underdense amorphous InGaZnO4 of density 4.75 g/cm³, O atom (neighbours Zn at 1.94 Å (which has 4 O), In at 2.04 Å (5 O), In at 2.20 Å (3 O); 3.68 Å from the defect) at an O vacancy holding one H (charge -1; as H on metal; the missing O was bonded to 2 In and 1 Ga; nearest metals Ga at 1.7 Å, In at 1.9 Å, Ga at 3.3 Å, Zn at 3.6 Å and In at 3.7 Å); r2SCAN meta-GGA (remark: not checked against measurements; a learned potential made the glass; it may ionize in a larger cell; metals trap two of the electrons, and in HSE06 such forms are almost never as stable as charge +1; without the cell's charged background, about 0.2 eV higher per unit of positive charge; with the core hole its sign may differ); initial-state O 1s binding-energy shift (relative to its element's mean in the defect-free film): -0.86 eV; initial-state O 1s binding-energy shift (relative to the same atom without the defect): -0.75 eV